DFT results

O-doped Σ5 (310)[001] symmetric tilt grain boundary in fcc Ir, interstitial site, solute coverage 1.07 atoms/nm²
functional: LAK + Landauer transport
remark: the same calculation in r2SCAN missed its lab check on pure metals' clean boundaries; may not be converged
excess specific resistance relative to the clean boundary: -0.041 fΩ m²
resistance-area product: 0.779 fΩ m²
⟨R⟩, average electron reflection probability: 61.1 %
G/A (Landauer): 0.7839 ×10¹⁵ S/m²

gaseous (CH3)3CNCH
functional: ωB97M-V//ωB97X-D3(BJ)
remark: not checked against measurements
electron affinity E(optimized neutral) − E(optimized anion): 0.61 eV

amorphous Al2O3/amorphous InGaZnO4 heterostructure, Al atom (bonded to 4 O at 1.74 to 1.80 Å; 1.9 Å into the amorphous Al2O3 from the interface) in a stack
functional: PBEsol ΔSCF on HSE06 geometries
remark: atoms' shifts narrowly missed their lab check; one small model of the interface; the frozen core made Al's shifts 12% off in test molecules
Al 2p core-level shift with respect to the mean binding energy in the a-Al2O3 interior: 0.04 eV
initial-state contribution to the Al 2p core-level shift relative to the mean line inside the amorphous Al2O3: 0.06 eV
final-state contribution to the Al 2p core-level shift relative to the mean line inside the amorphous Al2O3: -0.02 eV

amorphous TiO2 with 4.1×10¹⁴ OH/cm², (1-ethyl-1,4-cyclohexadiene)(ethylbenzene)ruthenium adsorbed, supercell area of 1.46 nm²
functional: HSE06-D3(BJ)//r²SCAN+rVV10
remark: not checked against measurements; crowded by its periodic images; one patch of a glass that a learned potential made
energy of molecular adsorption, with negative values meaning bound: -1.65 eV

AlH2F on the mixed aluminum/nickel-terminated NiAl (110) surface
functional: rev-vdW-DF2
remark: this method missed its lab check
ΔE_ads (negative for stable adsorption): -2.00 eV
formation energy with Al(s), HF(g) and H2(g) as reference states: -2.44 eV

ruthenium monoaluminide (RuAl) (Pm-3m), scandium on an aluminum site at an antiphase domain boundary lying on (112), displacement vector 1/2[11-1], after lateral displacement from the ideal structure
functional: r²SCAN
Q_Bader(Sc), site nearest the fault plane: 1.42 e
dNN(Sc), site closest to fault plane: 2.575 angstrom
scandium Bader net charge away from the fault (bulk-like site): 1.51 e
Sc nearest-neighbour distance far from the fault plane: 2.649 angstrom
defect relaxation volume away from the fault, in the bulk-like region: 6.3 Å³

tungsten silicide (WSi2) (I4/mmm), (211) slab, outer planes as cut: Si/Si/W/Si at depths of 0.0/0.5/0.9/1.4 Å, axes: 3.2 × 3.2 × 7.9 Å
functional: RPBE//rev-vdW-DF2
remark: not checked against measurements
workfunction: 5.0 eV
measured: WSi2 (I4/mmm): work function = 4.7 eV (300 K)

Ni2TaGa (Fm-3m), cell and coordinates from the r²SCAN meta-GGA
functional: r²SCAN + SOC + Boltzmann transport with a constant relaxation time
remark: the same calculation in r2SCAN missed its lab check on Hall coefficients for a constant mean free path; the lattice has imaginary phonons at 295 K in one or more functionals
ordinary low-field Hall coefficient RH at 295 K (negative for electrons): 1.57 ×10⁻¹⁰ m³/C

the aqueous cleavage of the Si-O bond of Si(OH)F2-OSi(OH)3 (a cluster model of SiO2) by HF, 3 further explicit waters, etchant at 1 mol/L, associative path
functional: ωB97M-V/SMD//B3LYP-D4
remark: this method missed its lab check
E_elec(PC) rel. to isolated reactants: -56.2 kJ mol⁻¹

clean Si(001)-2x1, one P in the nearest non-bonded like site of the top layer, reaction GeH4(g) → GeH3* + H* (dissociative adsorption) at the two atoms of one dimer (bare Si and bare Si), surface supercell of 2.36 nm²
functional: RPBE//r²SCAN+rVV10
remark: not checked against measurements
adsorption energy prior to reaction, negative for binding: -0.01 eV
reaction energy ΔE, separated reactants → product: -1.86 eV

silicon vacancy on the silicon-terminated (021) face of C49-type ZrSi2, surface atoms displaced to the lowest-energy structure found in the as-cut cell
functional: RPBE
remark: not checked against measurements; uses lower magnetic states in which it wasn't relaxed
E_f^eff at 300 °C (relative to stoichiometric bulk): 1.02 eV

wurtzite Al0.67Sc0.33N co-doped with Ti on 4.17% of cation sites and C on 4.17% of anion sites, no applied stress, one SQS realization with cell contents Al30Sc16Ti2C2N46
functional: r²SCAN
longitudinal wave velocity along the c axis at constant electric displacement: 8.67 km s⁻¹

CHCHCHCHCHO* → CHCHCHCCHO* + H* on Cu(111)
functional: r²SCAN+rVV10//rev-vdW-DF2
remark: not checked against measurements
reaction energy E_rxn, non-interacting separate adsorbates: 0.52 eV

alpha-quartz SiO2 (P3221), interstitial Na, net spin 1 μB at charge 0 and 0 μB at charge -1, in a metastable form at charge -1
functional: DD-r²SCAN
remark: one charge is never the lowest (negative U)
(0/-) acceptor level above the valence band: 8.63 eV
(0/-) acceptor level below the conduction band: 1.95 eV

wurtzite zinc monoxide (P63mc), oxygen–zinc divacancy (VO–VZn), charge +1, spin 1/2, about C1 symmetry, nucleus: Zn with 4 O at 1.93 to 2.00 Å, 2.0 Å from the atom with the most spin, the higher in isotropic coupling's size of 2 such
functional: DD-PBE0 on HSE06 geometries
remark: the isotropic part lacks core polarization
⁶⁷Zn isotropic hyperfine interaction A_iso: -18.8 MHz
⁶⁷Zn anisotropic hyperfine constant b (A∥ = a + 2b): 2.47 MHz

Pca2₁ ZrO2 with 18.8% Yb on cation sites, compensated by vacancies on 4.69% of O sites, cell relaxed to zero stress, single Zr26Yb6O61 SQS, all units switched together via the tetragonal structure
functional: r²SCAN+rVV10
remark: not checked against measurements; the polar phase is strongly distorted; the reversed state isn't stable
barrier height to the tetragonal (t) phase: 2.6 meV per formula unit

monoclinic (P21/c) Hf0.5Zr0.5O2 with Ba on 3.12% of the cation sites and compensating vacancies on 1.56% of the O sites, clamped to the polar phase's (001) plane at +1% biaxial strain, in its own lowest orientation, one quasi-random Zr16Hf15BaO63 cell
functional: r²SCAN
remark: not checked against measurements
mean strain-clamped static permittivity, electronic plus ionic: 20.2
zero-frequency out-of-plane permittivity, strain-clamped, with the long axis along the film normal and an in-plane twofold axis: 17.1
⟨ε∞⟩: 4.71
ε_min^S (static, smallest principal value): 16.6
intermediate principal low-frequency dielectric constant at constant strain, ionic plus electronic: 21.6
largest eigenvalue of the static dielectric tensor at fixed strain: 22.4

free-standing (010) slab of polar orthorhombic (Pca21) HfO2 with 6 cation layers, top and bottom surfaces each with 2 adsorbed NH3 per 26 Å² cell, polar direction c
functional: LDA on r²SCAN+rVV10 geometries
remark: not checked against measurements
surface formation energy (mean of both faces, relative to the crystal and free NH3 at 0 K): 0.2 J m⁻²
energy with respect to the bulk monoclinic (P21/c) phase and isolated NH3 at 0 K: 107.4 meV per cation
energy of the parent bulk crystal relative to the bulk monoclinic (P21/c) phase: 48.6 meV per cation
energy of adsorption on the initially bare film, per NH3 (negative when energetically favoured): -1.574 eV

a-InGaZnO (In:Ga:Zn = 3:2:1), O atom (bonded to 2 In, 1 Ga and 1 Zn; 2.77 Å from the defect) at an O vacancy (charge 0; the missing O was bonded to 2 In and 1 Zn; nearest metals In at 1.6 Å, In at 2.3 Å, Ga at 2.8 Å, Zn at 2.9 Å and Ga at 3.4 Å)
functional: LAK on r²SCAN geometries
remark: such values missed their lab check; a learned potential made the glass
¹⁷O quadrupole coupling C_Q (eQV_zz/h): 1.80 MHz

Ruddlesden-Popper Sr2TiO4 with 2 K for Sr and 2 Ta for Ti in 4 formula units, lowest arrangement found, stress-free, space group Cm, the ideal Ruddlesden-Popper cell's axes a ≤ b
functional: GGA-PBEsol
remark: the same calculation in PBEsol on the r2SCAN+rVV10 structure missed its lab check; its symmetry isn't settled
clamped-ion permittivity ε∞,a: 4.66
clamped-ion permittivity along the b axis: 4.66
optical permittivity ε∞ along c: 4.33

a-InGaZnO4 (cooling rate 3 K/ps), O atom (bonded to 1 In, 1 Ga and 1 Zn at 1.85 to 2.08 Å), sample 7, generated by quenching, no defect introduced
functional: r²SCAN with semicore states
remark: such values missed their lab check; a learned potential made the glass
¹⁷O quadrupole coupling C_Q (eQV_zz/h): 3.73 MHz

half-monolayer (2×1) phase of O in triply coordinated sites on Mo(110), surface Mo atom (bonded to 2 O and 10 Mo, and to O of the adsorbate; 1.1 Å below the adsorbate-free surface's top heavy atom) beside intact adsorbed acetylacetone (enol), surface coverage 0.89 nm⁻²
functional: RPBE ΔSCF on r²SCAN+rVV10 geometries
remark: its lab check passed, but had no case like this; at best metastable, as a reacted form is lower
Mo 3d5/2 BE (vs. EF, one-point calibration to experiment): 228.36 eV
ΔBE(Mo 3d5/2) vs. the substrate peak: 0.46 eV

Ru(0001) with a terrace F coverage of 8.9 nm⁻², etch step *RuF4 + *F → RuF5(g) (the Ru is an adatom, and takes F from the terrace), cell area 1.01 nm²
functional: rev-vdW-DF2//r²SCAN+rVV10
remark: not checked against measurements
reaction energy to the adsorbed products, before desorption: -0.16 eV

interstitial H in amorphous In-Ga-Zn oxide (In:Ga:Zn = 4:2:3), mean over sites
functional: HSE
remark: a learned potential made the glass; not checked against measurements
minimum single-hop proton migration barrier to another O, q = +1: 0.67 eV

splitting of chemisorbed CH3CH2CHC into adsorbed CH3CHCHC and a hydrogen adatom on Si-terminated NbSi2(10-12)
functional: harmonic transition-state theory on optB88-vdW//rev-vdW-DF2
remark: the same calculation in rev-vdW-DF2 missed its lab check on barriers
log10 of the forward rate coefficient in s⁻¹ at 200 °C: 2.9
log10 of the forward rate coefficient in s⁻¹ at 300 °C: 4.7
log10 of the forward rate coefficient in s⁻¹ at 400 °C: 5.9
log10 of the reverse rate coefficient in s⁻¹ per surface site at 300 °C, for unit coverages of the reacting species: 2.8

bare W(110) slab, reaction Mo(cht)(CO)3 → Mo(cht)(CO)2* + CO* (Mo(cht)(CO)3 = tricarbonyl(cycloheptatriene)molybdenum) at a full inhibitor layer of 3-hexyne (bound by hexyne → C6H9* + ½ H2; 3.4 per nm²), in-plane cell area 1.48 nm², pressure of the gas 10 Pa
functional: transition-state theory on rev-vdW-DF2//r²SCAN+rVV10
remark: not checked against measurements; a product has no bond to the surface, and might desorb; an unconfirmed saddle; with estimated vibrations
log10 of the rate constant of the reverse reaction in s⁻¹ at 250 °C: 11.3

gas-phase dissociation Zr(allyl)Cl3 → ZrCl3 + allyl
functional: ωB97M-V//ωB97X-D3(BJ)
remark: not checked against measurements
ΔE_diss(0 K): 2.73 eV

amorphous In-Ga-Zn oxide (In:Ga:Zn = 1:3:2), O atom (bonded to 2 Ga and 1 Zn; 3.30 Å from the defect) at an O vacancy holding two H (charge +2; as one H on metal and a hydroxyl; the missing O was bonded to 1 Ga and 3 Zn; nearest metals Ga at 1.7 Å, Zn at 2.1 Å, Zn at 2.2 Å, Zn at 2.7 Å and Ga at 3.0 Å)
functional: r²SCAN
remark: not checked against measurements; a learned potential made the glass; includes a lasting rearrangement of the glass; without the cell's charged background, about 0.2 eV higher per unit of positive charge; with the core hole its sign may differ
ΔEB(O 1s, initial state) with respect to the pristine-film O average: -0.21 eV
defect-induced initial-state shift in the O 1s binding energy of the same atom: -0.15 eV

gas-phase electron-impact dissociative ionization InF2(OH) + e⁻ → F⁺ + InF(OH) + 2e⁻
functional: B2GP-PLYP-D3(BJ)//ωB97X-D3(BJ)
remark: not checked against measurements
thermodynamic threshold energy at 0 K: 21.77 eV

LaB2C2 (P4/mbm), cell and coordinates from the r²SCAN meta-GGA
functional: LAK
Sharvin conductance per unit area through the (001) plane: 0.325 ×10¹⁵ S/m²
Sharvin conductance per unit area through the (100) plane: 0.473 ×10¹⁵ S/m²
Sharvin conductance per unit area through the (110) plane: 0.478 ×10¹⁵ S/m²
Sharvin conductance per unit area through the (101) plane: 0.383 ×10¹⁵ S/m²
Sharvin conductance per unit area through the (111) plane: 0.404 ×10¹⁵ S/m²

gas-phase dissociation GeH2(SMe2)⁺ → GeH2 + Me2S⁺
functional: ωB97M-V//ωB97X-D3(BJ)
remark: not checked against measurements
dissociation energy (T = 0 K): 2.26 eV

gas-phase reaction between MoO2F2 and H2O yielding the addition product MoO(OH)2F2
functional: ωB97X-D3(BJ)
d(H–O) of the broken bond in the product: 2.82 angstrom
Mayer bond order (MBO) of the cleaved H–O bond in the product: 0.00
Mo-O distance in the product (new bond): 1.89 angstrom
Mayer bond order (MBO) of the newly formed Mo–O bond in the product: 1.00
H-O distance in the product (new bond): 0.97 angstrom
Mayer bond order (MBO) of the newly formed H–O bond in the product: 0.94